* NiAuZn2 (P4/mmm): r²SCAN width of hyperbolic range 0.00 eV, mean interband ε2 from 800 to 2500 nm 14
* orthorhombic Pd4Pt2B (Fddd): r²SCAN width of hyperbolic range 0.00 eV, mean interband ε2 from 800 to 2500 nm 43
* trigonal YAu2ZnGa2 (P-3m1): r²SCAN width of hyperbolic range 0.00 eV, mean interband ε2 from 800 to 2500 nm 34
* orthorhombic YRh5Si2 (Immm): r²SCAN width of hyperbolic range 0.00 eV, mean interband ε2 from 800 to 2500 nm 46
* orthorhombic LaAg7Ga5 (Imm2): r²SCAN width of hyperbolic range 0.00 eV, mean interband ε2 from 800 to 2500 nm 69
* hexagonal Sc2TiZn6 (P6/mmm): r²SCAN width of hyperbolic range 0.00 eV, mean interband ε2 from 800 to 2500 nm 27
* monoclinic Au3Sn2Bi2 (C2/m): r2SCAN+rVV10 width of hyperbolic range 0.00 eV, mean interband ε2 from 800 to 2500 nm 46
* orthorhombic LaNi5Sn2 (Immm): r²SCAN width of hyperbolic range 0.00 eV, mean interband ε2 from 800 to 2500 nm 46
* Tl5PaS6 (C2/m): r2SCAN+rVV10 width of hyperbolic range 0.20 eV, mean interband ε2 from 800 to 2500 nm 3.9
* tetragonal Sr2Ag4InSn3 (P-4m2): r²SCAN width of hyperbolic range 0.00 eV, mean interband ε2 from 800 to 2500 nm 28
* tetragonal Ni2RhAl3 (P4/mmm): r²SCAN width of hyperbolic range 0.00 eV, mean interband ε2 from 800 to 2500 nm 25
* Sc3RuGa3 (C2/m): r²SCAN width of hyperbolic range 0.00 eV, mean interband ε2 from 800 to 2500 nm 36
* monoclinic Pd8P2S (C2/m): r²SCAN width of hyperbolic range 0.00 eV, mean interband ε2 from 800 to 2500 nm 38
* orthorhombic Y2NiPd (Pmn21): r²SCAN width of hyperbolic range 0.00 eV, mean interband ε2 from 800 to 2500 nm 36
* Ba2Pt4InAs3 (P-4m2): r²SCAN width of hyperbolic range 0.00 eV, mean interband ε2 from 800 to 2500 nm 32
* monoclinic MgGa6Al5 (C2/m): r²SCAN width of hyperbolic range 0.00 eV, mean interband ε2 from 800 to 2500 nm 90
* Ba2AgZn2Al (Ibam): r²SCAN width of hyperbolic range 0.00 eV, mean interband ε2 from 800 to 2500 nm 34
* monoclinic Sr3Ag2Al4 (C2/m): r²SCAN width of hyperbolic range 0.00 eV, mean interband ε2 from 800 to 2500 nm 34
* monoclinic CaMg9Pd3 (C2/m): r²SCAN width of hyperbolic range 0.00 eV, mean interband ε2 from 800 to 2500 nm 46
* Y2Cu2Zn15 (R-3m): r²SCAN width of hyperbolic range 0.00 eV, mean interband ε2 from 800 to 2500 nm 48
* rhombohedral Al2Ti5N3 (R-3m): r²SCAN width of hyperbolic range 0.00 eV, mean interband ε2 from 800 to 2500 nm 35
* orthorhombic CaLa6In5 (Immm): r²SCAN width of hyperbolic range 0.00 eV, mean interband ε2 from 800 to 2500 nm 39
* orthorhombic ScSn3 (Cmcm): r²SCAN width of hyperbolic range 0.00 eV, mean interband ε2 from 800 to 2500 nm 56
* orthorhombic Pd2Pt5Bi (Pbam): r²SCAN width of hyperbolic range 0.00 eV, mean interband ε2 from 800 to 2500 nm 68
* trigonal La3As2Te (P-3m1): r2SCAN+rVV10 width of hyperbolic range 0.00 eV, mean interband ε2 from 800 to 2500 nm 6.0
* hexagonal YCo4Si (P-6m2): r²SCAN width of hyperbolic range 0.00 eV, mean interband ε2 from 800 to 2500 nm 43
* tetragonal Ba5Pt2Ag (I4/mcm): r²SCAN width of hyperbolic range 0.00 eV, mean interband ε2 from 800 to 2500 nm 33
* tetragonal MgIr2Si2 (P4/nmm): r²SCAN width of hyperbolic range 0.00 eV, mean interband ε2 from 800 to 2500 nm 28
* tetragonal YMgPd5As2 (P4/mmm): r²SCAN width of hyperbolic range 0.00 eV, mean interband ε2 from 800 to 2500 nm 38
* CaIn6 (P4/nbm): r²SCAN width of hyperbolic range 0.00 eV, mean interband ε2 from 800 to 2500 nm 52
* BaMg9Al2 (I41/amd): r²SCAN width of hyperbolic range 0.00 eV, mean interband ε2 from 800 to 2500 nm 65
* hexagonal Cu6AuSn (P-6m2): r²SCAN width of hyperbolic range 0.00 eV, mean interband ε2 from 800 to 2500 nm 55